DFT results

compound & space group & method & remark & electron effective mass [m_e] \\
\hline
Ag1 Bi2 Cu1 O2 Se2 & No. 115 & DFT (PBEsol) & doubtful: the gap is so narrow that the bands may be inverted & 0.15 \\